Task: estimate the r²SCAN result for Fe6La3Si2Ge in C2/m, monoclinic.
Answer: density 6.386 g/cm³, mean distance to the nearest neighbour 2.513 Å, lattice constant a 7.168 Å, lattice constant b 12.42 Å, lattice constant c 5.674 Å and β of the conventional cell 114.9 °

Task: estimate the HSE06 result for K2CoF2Br2 in C2/m.
Answer: volume 23 Å³/atom

Task: estimate the SOGGA11 result for scheelite-type BaMoO4 in I41/a (+1.6% uniaxial strain along [100]).
Answer: calculated band gap 4.3 eV
As measured, unstrained BaMoO4 (scheelite, I41/a) has an optical gap of 4.3 eV (powder, solid-state synthesis at 900 C, crystallite size 154 nm, UV-Vis absorption).

Q: What does PBEsol give for GeTiO4 in Cc, monoclinic (fixed GeSiO4 cell)?
A: The mean electronic relative permittivity is 3.268 and the long-wavelength refractive index (mean over directions) is 1.808.

Q: What does r²SCAN give for Y3SbTe2 in Immm, orthorhombic?
A: The lowest optical phonon at the zone centre (negative if imaginary) is 54.01 cm⁻¹.

Task: estimate the r²SCAN+D3(BJ) result for ZnSb2Se in R3m, rhombohedral (remark: without LO-TO splitting).
Answer: highest zone-center phonon frequency 219 cm-1

Task: estimate the rev-vdW-DF2 result for AuKRbAs in P21/m, monoclinic.
Answer: volume 31 Å³/atom

Task: estimate the HSEsol result for CuIrTi in Cmcm, orthorhombic.
Answer: calculated band gap 0.0 eV

Q: What does r²SCAN give for B4AlSb3As2 in Imm2, orthorhombic (+2.25% [001] uniaxial strain, lateral dimensions fixed)?
A: The calculated band gap is 0.0 eV.

Task: estimate the MACE-MPA-0 (machine-learned potential) result for SrPtP in P-6m2 (remark: without LO-TO splitting).
Answer: highest zone-center phonon frequency 253 cm-1

Task: estimate the r²SCAN result for Si3Al5 in Cmmm (on the lattice of Ga3Al5).
Answer: mean distance from the Si site to its 12 nearest neighbours 2.855 Å

Task: estimate the MACE-MPA-0+D3(BJ) (machine-learned potential) result for InSc3O4Cl2Br2 in Fmm2, orthorhombic.
Answer: volume 20 Å³/atom

Q: What does r²SCAN give for NbZn2Mg in P4/mmm?
A: The density is 6.414 g/cm³, the mean distance to the nearest neighbour is 2.803 Å, the lattice constant a is 4.096 Å, the lattice constant c is 3.827 Å and the mean distance from the Mg site to its 12 nearest neighbours is 2.834 Å.

Q: What does PET-OMAD-S (machine-learned potential) give for PdV2Si2 in Immm, orthorhombic?
A: The shear modulus (Hill average) is 82.42 GPa, the Young's modulus (Hill average) is 214.6 GPa, the Poisson's ratio (Hill average) is 0.302, the longitudinal speed of sound in a polycrystal is 6.672 km/s, the transverse speed of sound in a polycrystal is 3.555 km/s and the elastic Debye temperature is 497.0 K.

Q: What does HSE06 give for AuAl in P4/nmm?
A: The density of states within about 0.4 eV of the Fermi level is 0.251 states/eV per atom.

Q: What does PBEsol+DMFT give for AlCuO2 in C2/m, monoclinic?
A: The calculated band gap is 4.0 eV.